Computed values

Within LDA, V$_{Ge}^{0}$ in HfFe$_{4}$Ge$_{2}$ in P4$_{2}$/mnm (28-site supercell, all Δμ = 0 relative to the elemental phases) (remark: doubtful: it includes the strain energy of another functional's geometry) is found to have an energy of formation of 3.7 eV.

V$_{Se}^{0}$ (site 2 of 3) in Cd$_{5}$HgSe$_{3}$Te$_{3}$ in P3m1 (36-site supercell, all Δμ = 0 relative to the elemental phases) was studied in HSE06, where its energy of formation equals 3.3 eV.